Simulation summary

| compound | space group | case | theory | remark | ²⁹Si isotropic hf coupling (A_xx + A_yy + A_zz)/3 [MHz] | axial component b of the ²⁹Si hyperfine tensor (A∥ = a + 2b) [MHz] |
|---|---|---|---|---|---|---|
| 4H-SiC | P63mc | Sc on Si's site next to a vacancy of C, 4H polytype, charge 0, spin 1/2, on the hexagonal site of C and the quasi-cubic site of Si, about Cs symmetry, nucleus: Si with 3 C at 1.85 to 1.90 Å, 3.23 Å from the atom with the most spin, mean of 2 alike | PBEsol on HSE06 geometries | the isotropic part lacks core polarization | -37.3 | -7.43 |
| diamond cubic Si | Fd-3m | Se on Si's site next to interstitial F, charge 0, spin 1/2, about Cs symmetry, nucleus: Si with 4 Si at 2.36 to 2.37 Å, 5.83 Å from the atom with the most spin, mean of 6 alike | hybrid DFT (HSE06) | probably depends on the cell's size; sensitive to the k-mesh; the isotropic part lacks core polarization | -20.3 | -0.26 |